DFT results

| Compound | Space group | Case | Method | Remark | Result |
|---|---|---|---|---|---|
| SiCl$_{4}$* → SiCl$_{3}$* + Cl* step on IrSi(011) with Si termination, axes b < a < c, and 5.1 F per nm² preadsorbed | - | slab area 1.57 × 10⁻¹⁴ cm² per cell | harmonic transition-state theory on r²SCAN+rVV10//rev-vdW-DF2 | the same calculation in rev-vdW-DF2 missed its lab check on clean surfaces' barriers; the barrier may be too high, as the path starts above the reactants' lowest state; the surface itself rearranges; the layer rearranges into a higher form than its reference, and a lower one may exist; may be too fast, as any rise to the separated fragments isn't counted | decadic logarithm of the forward rate coefficient in s⁻¹ at 200 °C -11.3; decadic logarithm of the forward rate coefficient in s⁻¹ at 300 °C -7.3; decadic logarithm of the forward rate coefficient in s⁻¹ at 400 °C -4.4; log₁₀ of the reaction probability per gas-surface collision at 300 °C, without blocking by the layer -18.6 |
| cubic SrTiO$_{3}$ (Pm-3m) doped with F on 2.08% of the O sites (1.0×10²¹ cm⁻³) | - | regularly spaced neutral dopants, constrained to the pristine r2SCAN cell, no SO coupling | r2SCAN meta-GGA | not checked against measurements; forms that distort the whole host were lower | Fermi level position above the CBM 0.150 eV |
| wurtzite InN | P63mc | Hf on In's site, charge +1, no free-carrier scattering, 1e20 defects/cm³, averaged over directions | r²SCAN + T-matrix and Boltzmann transport | this method missed its lab check on dopants that give free carriers; the defect's scattering is probably a little low | phonon thermal conductivity at 200 K 144 W/(m K); phonon thermal conductivity at 400 K 68.2 W/(m K); phonon thermal conductivity at 600 K 43.1 W/(m K) |
| adsorbed La atom on Si-terminated LaSi$_{2}$(101) (ThSi$_{2}$ type) | - | lowest-energy surface reconstruction found within the (1×1) cell | r2SCAN meta-GGA | not checked against measurements; its lowest form is La on Si's site plus Si adatom; uses lower magnetic states in which it wasn't relaxed; this form of the face wouldn't be stable in equilibrium | effective formation energy, measured from the perfectly stoichiometric bulk crystal at 300 °C 1.14 eV |